Br3 Cs1 Yb1 in Pm-3m; r²SCAN; density ρ 4.87 g/cm3; energy relative to competing phases -22 meV/atom; cohesive energy of the solid 3.52 eV per atom
LiFe3O4 in C2/m; r2SCAN+U; V/N 10 Å3/atom
Li3FeN2 (lithium iron nitride) in Ibam; GGA-PBEsol; theoretical smallest valence-to-conduction band separation at the same k-point 0.74 eV
Bi1 Sb1 Se2 Te1 in R-3m; r2SCAN+D4; formation energy -0.3 eV per atom
F2 La1 Li1 Te1 in R-3m; HSE; formation energy -3.0 eV per atom
In2 Na1 Rb1 Te4 in I422; r2SCAN+rVV10; density ρ 5.22 g/cm3; energy relative to competing phases 16 meV/atom; cohesive energy of the solid 2.94 eV per atom
Cs1 Pa2 Rb1 S6 in P4/mmm; r2SCAN+rVV10; density ρ 5.00 g/cm3; energy relative to competing phases 0 meV/atom; cohesive energy of the solid 5.20 eV per atom
Br3 Li1 Sr1 in Pnma; r2SCAN+rVV10; magnetic moment 0.0 μB/atom
La2CrO6 in C2/c; GGA-PBE; formation energy -2.8 eV per atom
antiperovskite Sc3InC in Pm-3m; GGA-PBE; magnetic moment 0.0 μB/atom
Os2 Sn1 Th1 in Fm-3m; r²SCAN; magnetic moment 0.0 μB/atom
calcite-type strontium carbonate; r²SCAN; density ρ 3.40 g/cm3; cohesive energy of the solid 6.00 eV per atom; vs observed: SrCO3 (strontianite, Pnma): density = 3.736 g/cm³ (298 K)